formula & space group & system & measured & functional & remark & result \\
\hline
LiNi4O5 & I4/m & wavelength: 633, thickness: 10 & - & r2SCAN+U, for the best-conducting or the mean polarisation & above a zero of ε1 at 0.18 eV that is too damped to count & E$_{pl}$ of the lowest plasmon mode (best-conducting or average polarization) 2.15 eV \\
Ti3Ta2C4 & P-3m1 & - & - & r2SCAN, harmonic & - & softest optical mode frequency at the Γ point (r2SCAN, negative for an unstable mode) 84 cm^-1; highest Γ-point phonon frequency without LO-TO splitting (r2SCAN) 715 cm^-1; DFT (r2SCAN) frequency of the lowest-lying period-doubling lattice mode (imaginary taken as negative) 52 cm^-1; wavenumber of the largest imaginary mode at the r²SCAN level (written as negative, 0 if absent) 0 cm^-1; highest lattice vibrational frequency from the r2SCAN meta-GGA 723 cm^-1; avg. phonon freq. (DFT, r2SCAN) 405 cm^-1 \\
GeMg$_2$P$_4$Pb & I$\bar{4}$ & - & - & Boltzmann equation in r2SCAN & - & off-diagonal share of the lattice thermal conductivity at 300 K from r2SCAN Boltzmann transport 1.00 %; highest-to-lowest directional ratio of lattice thermal conductivity κ$_l$ at 300 K obtained by solving the BTE with r2SCAN force constants 1.01; smallest principal value of the lattice thermal conductivity tensor at 300 K from the Boltzmann transport equation with r²SCAN 12.35 W/(m·K); mean relative phonon linewidth at 300 K (BTE, r2SCAN) 0.80 %; orientation-averaged phonon thermal conductivity at 300 K from r²SCAN Boltzmann transport calculations 12.45 W/(m·K) \\
SnIrO4 & Cmmm & - & - & DFT-r2SCAN & - & highest magnetic moment on any atom 0.42 Bohr magnetons; magnetization 0.00 T; magnitude of the spin polarization at the Fermi level 0.00 %; energy by which FM order is favored over the best competing order -6 meV per magnetic atom \\
AlN$_2$Sc & Pna2$_1$ & - & - & an optimally tuned hybrid (PBE-based) & - & theoretical optimally tuned hybrid-functional separation between the lowest direct gap and the fundamental gap 0.02 eV; tuned short-range Fock exchange fraction α 22.0 %; quadratic spread of the Wannier function used to tune the functional 1.63 Å² \\
magnesium scandium sulfide thiospinel & - & - & - & DFT-r2SCAN & - & compression modulus 76 GPa \\
CdO$_4$Sc$_2$ & Fd$\bar{3}$m & - & - & DFT-r2SCAN & - & modulus of rigidity 59 GPa; Young's modulus 158 GPa \\
Re$_2$Ta$_2$W$_3$ & I4/mmm & - & - & DFT-r2SCAN & - & mass density 18.96 g/cm3; E$_{compound}$ − E$_{competing}$ phases 98 meV per atom; cohesive energy 8.03 eV/atom; density of states at the Fermi level 0.44 per eV per atom \\
Cu$_2$GeHgSTe$_3$ & Cm & - & - & DFT-HSE06 & - & net spin moment 0.00 μ_B/atom \\
Bi$_2$O$_5$Ti & Cmc2$_1$ & - & - & Boltzmann equation in the hybrid HSE06 & - & ratio of coherences' conductivity κ$_C$ to total lattice thermal conductivity at 300 K (Boltzmann equation, HSE06) 34.19 %; ratio of largest to smallest principal lattice thermal conductivity at 300 K from the phonon Boltzmann equation at the HSE06 level 1.62; smallest eigenvalue of κ$_{lat}$ (HSE06, phonon BTE, T = 300 K) 1.16 W/(m·K); mean ratio of phonon linewidth to phonon frequency at 300 K from the Boltzmann equation with HSE06 force constants 6.02 %; average lattice thermal conductivity at 300 K (HSE06) 1.45 W/(m·K) \\
AlF$_6$InRb$_2$(111) slab & Fm$\bar{3}$m & - & - & DFT-r2SCAN & - & E$_{surf}$ 0.14 J m⁻² \\
Lu2Au2In & P4/mbm & - & - & DFT-r2SCAN & - & mass density 12.90 g/cm3; E$_{compound}$ − E$_{competing}$ phases -14 meV per atom; cohesive energy 4.45 eV/atom; density of states at the Fermi level 0.47 per eV per atom \\
AlIn$_3$Sc$_4$ & P4/mmm & - & - & vdW-DF-cx & - & volume 21.0 Å3/atom \\
Fe$_{12}$Mn$_{17}$ & I$\bar{4}$3m & - & - & DFT-r2SCAN & - & mass density 6.99 g/cm3; E$_{compound}$ − E$_{competing}$ phases 112 meV per atom; cohesive energy 3.71 eV/atom; density of states at the Fermi level 0.57 per eV per atom \\
Cs$_3$IO$_5$ & Cmcm & - & - & r2SCANh & - & electronic contribution to the dielectric constant 2.82; min. optical phonon freq. (Γ point) 44 cm^-1; maximum phonon frequency ω$_{max}$ at Γ (with NAC) 785 cm^-1 \\
Ca$_3$FeO$_6$Rh & R$\bar{3}$c & temperature: 300 & - & DFT-r2SCAN & - & four-phonon contribution to the total scattering rate of heat-carrying phonons at 300 K (BTE, r2SCAN) 8.0 %; κ-weighted median phonon MFP (r2SCAN, BTE, 300 K) 14.7 nm \\
RbYTe2 & P63/mmc & - & - & r2SCAN+rVV10 & - & net spin moment 0.00 μ_B/atom \\
CaGeTe$_2$ & Pm & - & - & AMSET without the carriers' screening of phonons (r2SCAN's bands fitted to HSE06's, with spin-orbit coupling) & - & AMSET-calculated electron mobility μ$_e$ at 300 K 115 cm²/(V s); maximum n-type power factor at 300 K (AMSET) 7.4 μW/(cm K²); Seebeck coefficient calculated with AMSET at 300 K and an electron concentration of 10¹⁹ cm⁻³ -192 μV K⁻¹; maximum figure of merit zT under electron doping at 300 K using an assumed lattice thermal conductivity 0.15; electron drift mobility along the second-best axis at T = 300 K from AMSET 74 cm²/(V s); 1/τ$_{POP}$ (electrons, pure crystal, 300 K) 50.1 per ps \\
Bi$_4$MgS$_7$(010) slab & Cm & - & - & r2SCAN+rVV10 & - & E$_{surf}$ 0.63 J m⁻² \\
Li2Sn2Se3 & C2/c & - & - & DFT-r2SCAN & - & net spin moment 0.00 μ_B/atom \\
Ge$_4$Rh$_6$Sc & P$\bar{6}$m2 & - & - & DFT-r2SCAN & - & ρ$_{ph}$(300 K) along the best-conducting direction (r2SCAN, SOC-corrected where applicable) 28.41 μΩ-cm \\
O$_8$Sr$_2$Ti$_3$ & C2/m & gap: HSE06, wavelength: 589, thickness: 500 & - & DFT-r2SCAN & - & theoretical Kane parameter E$_p$ for the transition across the lowest direct bandgap 0.00 eV \\
silver sulfide & Cmcm & - & Ag2S (P21/c): band gap = 1.1 eV (approximate value) & DFT-HSE06 & - & theoretical lowest direct bandgap 2.24 eV \\
Cu$_2$Ga$_2$Se$_3$Te & C2 & - & - & strained cells' levels (r2SCAN, without spin-orbit coupling) & - & deformation potential Ξ of the conduction band 6.4 eV \\
Cs$_2$MnTe$_2$(100) slab & Ibam & - & - & DFT-r2SCAN & - & E$_{surf}$ 0.17 J m⁻² \\
Ca$_2$Ho$_3$Se$_6$ & C2/m & - & - & r2SCAN+rVV10 & - & modulus of rigidity 37 GPa; Young's modulus 92 GPa \\
HfGeO4 & I41/a & - & - & PBE0 & - & theoretical lowest direct bandgap 7.16 eV; theoretical E$_{gap}$ with SO coupling 6.98 eV; mass density 8.46 g/cm3; E$_{compound}$ − E$_{competing}$ phases -20 meV per atom \\
monoclinic calcium gallate & - & - & - & DFT-HSE06 & - & theoretical electronic band gap 4.88 eV \\
KO$_8$S$_2$Sc(11$\bar{2}$) slab & C2/m & - & - & r2SCAN+rVV10 & - & E$_{surf}$ 0.49 J m⁻² \\
orthorhombic barium vanadium sulfide(221) slab & Cmc2$_1$ & - & - & DFT-r2SCAN & - & E$_{surf}$ 0.42 J m⁻² \\
AgAlO2 & P63/mmc & - & - & DFT-r2SCAN & - & theoretical lowest direct bandgap 2.99 eV \\
AgAuO$_2$ & C2/m & - & - & DFT-r2SCAN & - & ΔE$_f$ -0.18 eV/atom \\